DFT results

tetragonal ordered In0.5Al0.5P in P-4m2, arsenic in an interstitial position by DD-RSH-CAM => minimum As–P interatomic distance in charge state +3 2.40 angstrom, minimum As–P interatomic distance in charge state +1 2.31 angstrom, minimum As–P interatomic distance in charge state 0 2.27 angstrom, minimum As–Al interatomic distance in charge state -1 2.32 angstrom